First-principles data

| Compound | Space group | Case | Functional | Remark | V/N [Å3/atom] |
|---|---|---|---|---|---|
| orthorhombic Zn2AuNb | Cmmm, No. 65 | - | optB88-vdW | - | 15.9 |
| Ba2SrNP | P4/mmm | - | r²SCAN | - | 29.4 |
| rhombohedral Co3CrTa2 | R-3m, No. 166 | - | r²SCAN | doubtful: the cells may be in different spin or electronic states, so their differences needn't come from the stated change | 12.6 |
| trigonal Zn2AgAu2Ca | P-3m1, No. 164 | - | MACE-MPA-0 (machine-learned potential) | - | 19.8 |
| orthorhombic Na2KAs | Pmmn, No. 59 | - | PET-OMat-S (machine-learned potential) | - | 30.7 |
| tetragonal TiTa2 | I4/mmm, No. 139 | - | PET-OMAD-S (machine-learned potential) | - | 17.2 |
| orthorhombic AgK3Rb2O2Te | Pmm2, No. 25 | - | r²SCAN | - | 31.6 |
| rhombohedral CdMgTe2 | R3m, No. 160 | - | MACE-MPA-0 (machine-learned potential) | - | 35.7 |
| monoclinic Sb4SeTe5 | C2/m, No. 12 | - | SevenNet-0+D3(BJ) (machine-learned potential) | - | 30.6 |
| orthorhombic Pd3Nb2 | Immm, No. 71 | - | r2SCAN+SOC | - | 15.9 |
| tetragonal InNaRb2F6 | I4/m, No. 87 | +2.4% biaxial strain parallel to (110) | GGA-PBEsol | - | 16.9 |
| tetragonal Cu2LuLaO2Te2 | P4mm, No. 99 | - | HSE06 | - | 19.4 |